With DFT-LDA, we obtain for GaAlSb2 (space group R3m) a calculated energy gap between occupied and unoccupied states of 0.056 eV.

With DFT-LDA, we obtain for Mg2Cd2ZnHgO6 (space group Cm) a volume per atom of 14 Å3/atom.

Calculations on Bi substituting for Sn in δ-AuSn (space group P63/mmc) (1 in 16) with LAK (remark: doubtful) yield a density of electronic states g(E) within roughly 0.4 eV on either side of the Fermi level of 0.308 states/eV per atom.

With DFT (PBEsol), we obtain for a neutral Cu vacancy defect in WMoCuAl5 (space group P4/mmm) (32-site supercell) a density of electronic states g(E) within roughly 0.4 eV on either side of the Fermi level of 0.191 states/eV per atom.

Calculations on a neutral P vacancy defect in ordered InP0.5As0.5 (space group P-4m2) (32-atom supercell, referenced to the pure elements) with revPBE+D3(BJ) (remark: doubtful: it includes the strain energy of another functional's geometry) yield a formation energy E_f of 2.6 eV.

With DFT (PBE), we obtain for the (11-20) surface of SnGeSTe (space group R3m) (8.2 Å film) an E_vac − E_CBM of 3.9 eV.

Calculations on a 2D sheet of ZrPI (space group P3m1) (1L) with DFT-LDA yield an electron band mass of 0.54 m0.

With HSE06@PBE, we obtain for the (001) surface of tetragonal γ-lithium aluminium oxide (9.4 Å thick film) a calculated Eg (direct) of 5.518 eV.

With SCAN, we obtain for the (100) surface of Ga2AlAsSb2 (space group Imm2) (6.4 Å film) an ionization potential (IP) of 4.9 eV.

Calculations on Si-site In in ordered Si0.25Ge0.75C (space group P-43m) (1 in every 4 substituted) with DFT (PBEsol) yield a calculated largest gap near EF of 1.461 eV and a calculated energy gap between occupied and unoccupied states of 0.000 eV.

Calculations on TiAl3O6 (space group R3) with DFT (PBEsol) yield a density ρ of 4.117 g/cm³, a mean nearest-neighbour distance of 1.880 angstrom, a unit cell dimension a of 4.874 angstrom, a unit-cell edge length c of 13.22 angstrom, a mean interatomic distance between aluminum and its 6 nearest neighbouring atoms of 1.928 angstrom and a mean interatomic distance between titanium and its 6 nearest neighbouring atoms of 2.042 angstrom.

Calculations on the (11-20) surface of HfTaC2 (space group R-3m) (9.6 Å thick film) with r2SCAN meta-GGA yield a γ_surf of 3.7 J m-2.